DFT results

DyTbCl₃ (space group C2/m, monoclinic) by r2SCAN+rVV10 -> volume 25.4 Å³/atom
NiAs2O6 (space group P-31m) by r2SCAN+U -> volume 9.8 Å³/atom
Mn₂Na₂OSe₂ (space group I4/mmm, tetragonal) by r2SCAN meta-GGA -> volume 18.4 Å³/atom
BaP₄O₁₁ (space group P2₁/c, monoclinic) by r2SCAN meta-GGA -> volume 17.7 Å³/atom
LaUMoO6 (space group P-31c) by r2SCAN+U -> volume 15.2 Å³/atom
C₁₄H₁₂O₈SZn (space group P2/c, monoclinic) by r2SCAN+rVV10 -> volume 9.6 Å³/atom
Pa₃Rb₄Si₄O₁₇ (space group C2/m, monoclinic) by r2SCAN meta-GGA -> volume 17.7 Å³/atom
Co₉Nb₂Hf (space group R-3m, rhombohedral) by r2SCAN meta-GGA -> volume 12.8 Å³/atom